DFT results

* α-Al2O3, complex formed by a substitutional N impurity at the O site and a substitutional C impurity at the Al site, most favourable atomic arrangement for each defect charge: HSE06 (remark: not checked against measurements) formation energy change ΔE_form of the defect in charge state 0 for a -1.5% hydrostatic change in cell volume 18 meV, formation energy change ΔE_form of the defect in charge state 0 for a +1.5% hydrostatic change in cell volume -28 meV, formation energy at -2% (001) biaxial strain relative to the unstrained crystal, q = 0 -258 meV, formation energy at +2% (001) biaxial strain relative to the unstrained crystal, q = 0 189 meV, change in defect formation energy at -1% strain under uniaxial stress along [100] for charge state 0, most favorable orientation -54 meV, change in defect formation energy at +1% strain under uniaxial stress along [100] for charge state 0, most favorable orientation 20 meV
* ferroelectric orthorhombic HfO2, complex formed by an O vacancy and a substitutional Si impurity at the Hf site, most favourable atomic arrangement for each defect charge: HSE06 (remark: the supercell may bias an open shell's anisotropy; not checked against measurements) change in defect formation energy at -1.5% volumetric strain under hydrostatic deformation, charge state +1, Fermi level at the VBM -212 meV, change in defect formation energy at -2% biaxial strain in the (001) plane for charge state +1, with the Fermi level at the VBM -272 meV, change in defect formation energy at -1% strain under uniaxial stress along [100], charge state +1, Fermi level at the VBM 25 meV, change in defect formation energy at +1% strain under uniaxial stress along [100], charge state +1, Fermi level at the VBM -51 meV
* 3C-CSi, substitutional Cu impurity at the Si site, most favourable atomic arrangement for each defect charge: HSE06 (remark: not checked against measurements) formation energy change ΔE_form of the defect in charge state 0 for a -1.5% hydrostatic change in cell volume 73 meV, formation energy change ΔE_form of the defect in charge state 0 for a +1.5% hydrostatic change in cell volume -74 meV, formation energy shift for q = 0 under -2% in-plane biaxial strain on (001), energetically preferred orientation 107 meV, formation energy shift for q = 0 under +2% in-plane biaxial strain on (001), energetically preferred orientation -149 meV, change in defect formation energy at -1% strain under uniaxial stress along [110] for charge state 0, most favorable orientation 31 meV, change in defect formation energy at +1% strain under uniaxial stress along [110] for charge state 0, most favorable orientation -37 meV
* wurtzite AlN, H interstitial, most favourable atomic arrangement for each defect charge: HSE06 (remark: not checked against measurements) change in defect formation energy at -1.5% volumetric strain under hydrostatic deformation, charge state -1, Fermi level at the VBM 78 meV, change in defect formation energy at +1.5% volumetric strain under hydrostatic deformation, charge state -1, Fermi level at the VBM -78 meV, change in defect formation energy at -2% biaxial strain in the (001) plane for charge state -1, with the Fermi level at the VBM 210 meV, change in defect formation energy at +2% biaxial strain in the (001) plane for charge state -1, with the Fermi level at the VBM -244 meV, change in defect formation energy at -1% strain under uniaxial stress along [100], charge state -1, Fermi level at the VBM 45 meV, change in defect formation energy at +1% strain under uniaxial stress along [100], charge state -1, Fermi level at the VBM -44 meV
* diamond cubic Si in Fd-3m, Ti at a substitutional site, most favourable atomic arrangement for each defect charge: HSE06 formation energy change ΔE_form of the defect in charge state 0 for a -1.5% hydrostatic change in cell volume 86 meV, formation energy change ΔE_form of the defect in charge state 0 for a +1.5% hydrostatic change in cell volume -85 meV, formation energy shift for q = 0 under -2% in-plane biaxial strain on (001), energetically preferred orientation 106 meV, formation energy shift for q = 0 under +2% in-plane biaxial strain on (001), energetically preferred orientation -168 meV, change in defect formation energy at -1% strain under uniaxial stress along [110] for charge state 0, most favorable orientation 27 meV, change in defect formation energy at +1% strain under uniaxial stress along [110] for charge state 0, most favorable orientation -39 meV
* α-quartz SiO2 in P3221, C on O's site next to interstitial H, in its lowest form at each charge: HSE06 (remark: the supercell may bias an open shell's anisotropy; not checked against measurements) formation energy change ΔE_form of the defect in charge state 0 for a -1.5% hydrostatic change in cell volume 33 meV, formation energy change ΔE_form of the defect in charge state 0 for a +1.5% hydrostatic change in cell volume -30 meV, formation energy at -2% (001) biaxial strain relative to the unstrained crystal, q = 0 88 meV, formation energy at +2% (001) biaxial strain relative to the unstrained crystal, q = 0 -73 meV, change in defect formation energy at -1% strain under uniaxial stress along [100] for charge state 0, most favorable orientation 6 meV, change in defect formation energy at +1% strain under uniaxial stress along [100] for charge state 0, most favorable orientation -40 meV
* beta-N4Si3, complex formed by a substitutional O impurity at the N site and a substitutional C impurity at the Si site, most favourable atomic arrangement for each defect charge: HSE06 (remark: not checked against measurements) change in defect formation energy at -1.5% volumetric strain under hydrostatic deformation, charge state -1, Fermi level at the VBM -93 meV, change in defect formation energy at +1.5% volumetric strain under hydrostatic deformation, charge state -1, Fermi level at the VBM 80 meV, change in defect formation energy at -2% biaxial strain in the (001) plane for charge state -1, with the Fermi level at the VBM -332 meV, change in defect formation energy at +2% biaxial strain in the (001) plane for charge state -1, with the Fermi level at the VBM 231 meV, strain-induced shift in formation energy for the lowest-energy defect orientation, uniaxial stress along [100], -1% strain, q = -1, EF = E_VBM -48 meV, strain-induced shift in formation energy for the lowest-energy defect orientation, uniaxial stress along [100], +1% strain, q = -1, EF = E_VBM 30 meV